Relaxed structures from a DFT study of interstitial Cu near the interface of SiO2 on Si3N4

They can include metastable forms and reference structures, such as a clean host or a free molecule. Learned potentials proposed many of the starting structures, and made any amorphous part.

A periodic cell (CuH22N162O150Si194, charge -1), relaxed in HSE06:
529
Lattice="11.3 11.3 0 -11.3 11.3 0 0.0291 0.0511 25.4063" pbc="T T T"
O -2.866 8.899 0.051
O 6.134 10.149 0.088
Si 6.828 8.658 0.224
O -4.996 10.184 0.172
Si -4.41 8.676 0.296
Si 3.151 9.61 0.297
Si -8.123 9.759 0.314
O -0.761 10.568 0.325
O 10.482 10.628 0.335
N 1.796 17.833 0.303
O -2.304 5.882 0.379
N 1.783 6.432 0.354
N -0.604 7.834 0.433
O -2.324 17.203 0.356
N -0.637 19.204 0.416
Si -1.706 2.234 0.691
O 5.012 5.895 0.771
N 4.182 8.335 0.803
N -7.103 8.444 0.845
Si -1.751 13.494 0.798
O 5.018 17.334 0.833
O -0.258 2.929 0.941
N 1.64 9.195 0.897
Si 2.039 12.372 0.935
N 1.637 20.609 0.874
Si 1.114 2.007 1.062
N -7.562 11.167 1.111
N 3.515 11.171 1.111
Si 3.445 15.177 1.127
Si -5.174 16.043 1.056
Si 6.104 16.171 1.077
Si 5.418 10.982 1.228
N -3.032 3.096 1.273
Si 3.459 3.801 1.333
Si -5.843 10.897 1.308
N -3.161 14.283 1.289
Si -1.31 6.598 1.425
O 2.818 13.696 1.366
O -0.531 14.319 1.433
Si -1.319 17.945 1.395
N 6.167 12.405 1.528
O 2.517 2.527 1.675
N -5.084 12.306 1.673
N -6.233 14.786 1.724
N 5.056 14.9 1.664
N 6.619 7.973 1.813
N 9.192 12.158 1.836
N -4.669 8.016 1.877
Si -0.64 11.107 1.875
Si 10.577 11.127 1.907
N -2.07 12.085 1.867
N -0.091 16.808 1.909
Si 1.551 17.457 1.925
N -0.111 5.492 2.013
Si 1.513 6.096 1.978
Si 7.704 12.912 2.038
N 0.839 12.059 2.146
N 0.629 0.887 2.232
Si -3.577 12.809 2.151
N 2.63 16.167 2.248
N 2.704 4.936 2.344
N -4.191 5.306 2.43
Si -6.28 8.443 2.405
Si 5.034 8.401 2.354
N -4.202 16.55 2.397
Si 1.281 9.142 2.603
Si 1.284 20.493 2.566
N 5.138 10.084 2.684
Si -5.825 13.438 2.747
Si 5.444 13.538 2.656
Si -0.4 15.31 2.729
Si -3.295 3.898 2.783
N -6.134 10.075 2.841
Si -3.341 15.131 2.802
N -2.151 7.105 2.911
N -0.321 9.74 2.856
Si -7.585 11.026 2.901
Si -3.894 18.187 2.924
N -2.154 18.413 2.872
N -0.346 21.063 2.857
Si -3.911 6.942 2.969
H -1.052 9.046 2.966
Si 3.731 10.995 2.986
N 1.519 18.847 3.027
H -1.053 20.344 2.965
N 1.476 7.504 3.094
N 7.007 13.856 3.37
Si -0.343 4.598 3.461
H 3.461 7.162 3.508
N -8.954 10.189 3.523
N -4.284 13.806 3.47
H 3.602 18.23 3.518
N 2.393 10.099 3.56
N -7.047 12.57 3.648
N 4.281 12.573 3.607
N 0.893 14.61 3.616
N -1.828 15.066 3.637
N -1.841 3.835 3.725
N -6.885 7.493 3.71
N 4.38 7.534 3.685
Si 0.797 12.897 3.737
Si 0.684 1.683 3.843
N 0.855 3.414 3.751
Si 2.311 15.541 3.805
Si 2.363 4.224 3.859
H -1.611 1.824 4.083
H -1.474 13.149 4.061
N -0.768 12.48 4.339
N -0.86 1.269 4.458
Si -1.655 6.703 4.543
N 6.785 7.301 4.524
Si -1.573 18.044 4.519
N -4.464 7.38 4.597
N 2.403 5.652 4.738
N -0.154 5.975 4.651
Si 1.325 6.888 4.748
N 2.439 16.98 4.66
Si 1.373 18.265 4.717
N -0.085 17.56 4.847
N -9.371 12.437 4.927
N 1.99 12.377 4.892
N 3.407 3.513 5.007
N 3.372 14.815 4.965
N -2.805 16.84 5.043
N -2.866 5.542 5.127
Si 5.224 7.176 5.14
Si -9.416 10.707 5.116
Si 1.9 10.667 5.138
Si -7.806 13.153 5.122
Si 3.514 13.164 5.11
Si -6.048 7.206 5.172
H -3.827 13.779 5.173
H 7.375 13.752 5.205
Si -2.288 3.998 5.447
Si -2.168 15.32 5.366
N 0.332 10.364 5.68
Si -0.986 11.588 5.736
N 0.316 21.7 5.683
Si 10.27 11.595 5.79
N -2.15 19.13 5.784
Si -3.512 6.837 5.935
N -2.028 7.763 5.857
N -3.165 14.026 5.922
N 8.038 13.994 5.948
Si 3.302 16.296 5.906
Si -3.517 18.103 5.852
Si 3.296 4.973 5.965
N 4.851 5.648 6.01
N 4.875 16.956 6.011
N 1.862 7.682 6.22
N -8.203 10.159 6.236
H -0.404 16.351 6.236
N 1.996 19.01 6.196
H -0.45 4.951 6.34
N 3.088 10.119 6.26
N -2.357 10.676 6.257
N 8.902 10.686 6.285
H -5.727 10.681 6.431
H 5.558 10.659 6.424
N 5.073 8.251 6.537
N -1.124 4.253 6.632
N -6.193 8.282 6.567
N -1.024 15.594 6.557
N -7.12 12.84 6.686
N 4.184 12.828 6.676
Si -7.891 8.542 6.812
Si 3.373 8.498 6.805
Si -1.999 9.08 6.889
Si -2.042 20.37 6.875
Si -7.004 11.142 6.967
Si 4.29 11.125 6.978
N -0.576 0.842 7.324
N -0.543 12.16 7.269
N 2.316 16.478 7.347
N -4.29 17.832 7.345
N 2.278 5.161 7.378
N -4.289 6.545 7.409
Si 0.346 10.635 7.382
Si -5.495 16.559 7.407
Si 5.789 16.569 7.431
Si 0.34 21.923 7.386
Si -3.786 13.805 7.501
Si 7.466 13.778 7.55
N -5.211 14.837 7.615
N -3.585 9.168 7.739
Si -3.299 10.906 7.73
N 6.067 14.838 7.651
Si 1.885 18.109 7.712
Si 1.838 6.783 7.752
Si 6.345 8.109 7.828
N 7.685 9.162 7.759
Si 7.977 10.887 7.762
Si -4.948 8.136 7.858
N -4.478 12.185 7.895
N 6.792 12.163 7.925
N -0.561 20.569 7.943
N -0.545 9.283 7.959
N -9.671 11.496 8.134
N 1.633 11.497 8.132
Si 4.687 13.843 8.088
Si -6.599 13.851 8.077
Si -1.04 3.775 8.232
N 0.623 14.458 8.244
Si -0.999 15.121 8.159
N 0.595 3.144 8.268
N 3.183 7.672 8.329
N 3.208 19.004 8.346
Si 0.535 1.481 8.408
Si 0.548 12.801 8.383
N -2.373 2.705 8.5
N -2.33 14.04 8.465
Si 1.964 4.05 8.631
Si 1.985 15.376 8.603
N 4.219 10.841 8.702
N -7.07 10.853 8.696
N 4.928 5.525 8.835
N 0.593 6.949 8.945
N -8.014 14.39 8.875
N 3.28 14.385 8.876
N 4.921 16.838 8.859
N 0.63 18.262 8.914
N -2.403 11.189 9.167
N 8.88 11.158 9.195
Si -5.614 11.68 9.219
Si 5.666 11.665 9.244
Si 0.243 8.601 9.3
Si 0.246 19.898 9.28
Si -6.975 7.016 9.45
Si 4.324 6.994 9.434
Si -8.699 10.968 9.421
Si 2.594 10.965 9.426
N -5.647 8.142 9.472
N 5.643 8.121 9.451
N -1.052 16.193 9.509
N -1.068 4.848 9.572
Si -1.873 12.791 9.557
Si 9.411 12.753 9.58
H -5.993 16.266 9.589
H 5.3 16.278 9.612
N -6.185 13.166 9.699
N 5.097 13.153 9.712
N 1.695 9.542 9.856
N -0.195 12.577 9.945
N 1.694 20.852 9.853
N -0.208 1.264 9.968
H -1.94 4.876 10.077
H -1.881 16.094 10.075
N 1.731 16.139 10.14
N 1.711 4.821 10.161
Si 0.252 5.732 10.198
Si 0.27 17.054 10.162
N 6.475 10.64 10.298
N -4.809 10.659 10.283
Si -7.721 13.592 10.405
Si 3.564 13.593 10.409
Si -3.224 11.202 10.659
Si 8.058 11.177 10.684
N -8.883 12.295 10.654
N 2.412 12.287 10.655
Si -5.405 9.147 10.838
Si 5.901 9.116 10.829
N -0.389 8.677 10.893
N -0.388 19.974 10.876
N 3.879 6.472 11.024
H -2.49 7.032 11.032
N -2.834 12.9 10.956
N 8.444 12.875 10.978
N 3.888 17.784 11.04
H -2.496 18.332 11.026
Si 2.933 5.012 11.343
Si 2.936 16.319 11.339
Si 0.657 0.856 11.364
Si 0.659 12.161 11.352
Si 1.179 20.507 11.447
Si 1.183 9.207 11.456
N -7.63 14.768 11.707
N 3.652 14.761 11.713
N -0.122 6.248 11.835
Si -1.32 7.532 11.767
N -0.12 17.547 11.81
Si -1.321 18.83 11.752
O 7.082 8.74 11.915
O -4.217 8.759 11.911
N 4.508 9.139 11.895
N -6.801 9.162 11.91
N -2.579 10.785 12.222
N 8.723 10.761 12.237
Si -7.524 7.633 12.313
Si 3.784 7.618 12.305
N -10.345 10.673 12.26
N 0.959 10.674 12.259
N 2.057 8.011 12.384
N 2.048 19.312 12.382
Si -2.203 12.498 12.475
Si 9.087 12.475 12.489
N -0.507 1.593 12.59
N -0.486 12.901 12.581
O 2.242 5.418 12.771
O 2.234 16.71 12.765
Si 1.166 6.619 12.925
O -5.691 16.021 12.947
Si 1.159 17.913 12.915
Si 7.467 9.927 13.007
Si -3.838 9.953 12.99
N 6.117 11.049 13.023
N -5.199 11.062 13.02
O 5.559 16.02 12.961
N -1.696 8.148 13.319
Si -6.667 10.23 13.309
Si 4.652 10.214 13.287
Si -6.783 14.829 13.256
Si 4.487 14.809 13.272
N -1.691 19.456 13.307
H -1.12 8.953 13.537
O -8.022 11.1 13.505
O 3.312 11.1 13.452
H -1.102 20.254 13.52
O -3.28 12.982 13.619
O -5.92 13.525 13.598
O 5.389 13.522 13.599
N 4.666 7.036 13.749
O 8.034 12.949 13.659
N -6.652 7.053 13.76
Si -9.586 10.741 13.78
Si 1.757 10.745 13.758
Si -5.314 5.95 13.924
O -3.868 6.742 13.881
Si 6.509 12.438 13.946
Si -4.789 12.452 13.934
Si -5.28 17.248 13.92
O -3.837 18.043 13.893
Si 0.117 1.881 14.132
Si 0.116 13.148 14.144
O 1.151 3.111 14.213
O 1.038 14.446 14.368
O 0.852 6.905 14.502
Si -2.909 7.927 14.509
O 0.839 18.187 14.493
Si -2.877 19.231 14.523
O 3.579 3.74 14.609
N -3.717 9.446 14.636
O -10.338 11.883 14.601
O 1.07 11.92 14.572
O 3.531 14.982 14.616
O 1.55 9.444 14.664
N 7.576 9.432 14.663
O 1.5 20.726 14.657
N -6.43 9.544 14.896
N 4.862 9.533 14.876
O -1.058 2.115 15.193
Si 4.534 7.909 15.235
O -1.119 13.144 15.159
Si -6.782 7.92 15.251
O -5.085 16.455 15.331
O 6.181 16.454 15.331
Si 2.225 3.313 15.424
Si 1.552 8.041 15.448
O -4.881 11.837 15.448
Si 1.523 19.326 15.447
O 6.4 11.824 15.459
Si 2.202 14.606 15.507
Si -4.995 10.2 15.621
Si 6.274 10.191 15.64
O 3.065 7.63 15.824
O 3.043 18.947 15.82
O -2.233 7.733 15.959
O -2.158 19.041 15.953
O -5.69 7.379 16.349
O 5.654 7.397 16.32
O -8.903 13.204 16.255
O 2.404 13.203 16.348
O 1.526 4.402 16.456
O 1.583 15.712 16.561
Si -5.008 5.939 16.735
Si -4.941 17.272 16.716
Si -1.071 1.981 16.796
O -0.821 5.801 16.84
Si -1.084 13.211 16.765
O 0.839 8.267 16.869
O -0.722 17.157 16.937
O 0.825 19.564 16.873
Si -2.044 6.775 17.243
O -5.125 9.985 17.234
O -2.556 12.791 17.211
O 8.735 12.874 17.173
O -0.787 14.692 17.248
O 0.074 0.961 17.278
O 6.058 9.996 17.251
O 0.09 12.282 17.349
O -3.45 17.406 17.336
Si -1.973 18.11 17.264
Si 0.199 4.677 17.394
O -3.514 6.075 17.355
Si -9.618 12.205 17.373
O -0.714 3.367 17.499
O -9.325 10.591 17.464
O 1.97 10.591 17.544
Si 1.695 12.22 17.478
Si 0.206 15.935 17.453
O 5.425 16.367 17.741
O -5.806 16.438 17.755
Si 1.216 9.256 18.113
Si 1.254 20.558 18.097
O -6.619 14.1 18.379
Si -5.465 10.771 18.619
Si -3.327 13.082 18.585
Si 7.942 13.098 18.553
O 4.629 14.11 18.65
O -4.021 14.547 18.587
O 7.235 14.549 18.614
O -1.681 7.508 18.654
O -0.218 9.672 18.744
Si 5.792 10.787 18.657
O -6.92 11.466 18.743
O 6.825 11.991 18.69
O -9.037 12.875 18.731
Si -5.492 15.208 18.737
O -1.663 18.858 18.677
O -4.475 12.007 18.753
Si 5.775 15.231 18.828
O -0.165 20.999 18.754
O 0.571 5.085 18.897
O 4.364 11.488 18.935
O 2.235 12.859 18.858
O 0.473 16.098 19.006
Si -7.472 12.942 19.127
O 2.088 8.383 19.197
O 2.175 19.729 19.158
Si 3.766 12.946 19.379
Si -1.351 8.834 19.546
Si -1.298 20.174 19.566
O 9.015 12.81 19.716
O -2.756 9.586 19.772
O 8.587 9.619 19.786
O -2.264 12.824 19.76
O -5.279 9.827 19.927
O 6.053 9.814 19.935
O 3.828 6.546 20.212
O -5.565 15.91 20.183
O 5.809 16.04 20.209
O 3.796 17.831 20.323
Si 0.72 4.958 20.497
Si 2.496 7.45 20.475
Si 2.468 18.769 20.473
Si 0.747 16.226 20.614
O 1.824 3.799 20.722
O -7.386 13.402 20.672
O 1.194 17.798 20.7
O 1.913 15.138 20.827
O 1.304 6.424 20.921
Si -3.948 9.845 20.858
Si 7.385 9.835 20.86
O 3.783 13.329 20.939
Si 4.83 5.595 21.084
O -0.737 8.708 21.054
O -0.692 20.088 21.077
Si 8.941 12.3 21.247
Si 4.84 16.908 21.176
O -0.663 4.54 21.287
Si -2.356 12.284 21.283
O -0.629 15.772 21.399
Si 3.115 3.227 21.508
O -3.671 11.327 21.499
O 7.65 11.319 21.513
O -1.109 11.312 21.613
O 10.227 11.403 21.603
O 2.866 8.425 21.728
O 2.788 19.782 21.709
Si 3.073 14.558 21.785
O 3.978 4.525 21.962
O 5.78 6.519 21.983
O -5.51 6.569 22.043
O -4.026 8.725 22.019
O 7.288 8.679 21.999
O 8.926 13.718 22.036
Si -0.503 9.92 22.139
O -2.359 13.668 22.114
O 4.132 15.762 22.062
Si -0.467 21.308 22.15
O 1.08 10.21 22.355
O -10.197 10.341 22.378
Si -1.289 3.554 22.459
Si -1.189 14.741 22.543
O -8.669 13.743 22.809
Si -4.481 7.435 22.913
Si 6.826 7.372 22.861
O -0.048 2.684 22.999
Si -9.147 9.25 22.967
Si 2.148 9.168 22.956
O -0.001 13.757 22.993
O 2.59 13.869 23.132
O 1.623 16.667 23.142
O -3.19 6.518 23.294
O -3.216 17.725 23.262
O -1.189 9.42 23.511
O -1.222 20.837 23.497
Si 1.378 2.92 23.676
O -1.998 4.335 23.69
O 1.443 4.598 23.751
O 1.256 8.104 23.799
O -1.921 15.559 23.77
O 1.182 19.564 23.799
O 3.665 6.522 24.011
O 3.749 18.098 23.999
O 3.179 9.784 24.072
O -8.106 9.863 24.069
Si 1.241 13.963 24.071
Si 2.548 17.002 24.334
Si -2.985 5.38 24.438
N -5.121 7.84 24.445
N 6.116 7.777 24.378
Si -2.958 16.612 24.427
Si 2.534 5.472 24.586
H 9.501 13.099 24.726
H -1.51 13.131 24.829
O 1.466 1.875 24.909
O 1.476 12.442 24.87
O -4.401 4.808 25.018
O 3.407 15.764 25.036
O -4.381 16.023 24.994
Si 4.72 7.126 25.115
Si -1.333 9.263 25.105
Si -1.374 20.622 25.084
O 3.349 4.213 25.191
Si -6.561 7.266 25.165
Si 1.036 7.925 25.382
O 8.381 9.029 25.36
Cu 0.559 15.669 25.351
Si 1.033 19.329 25.377
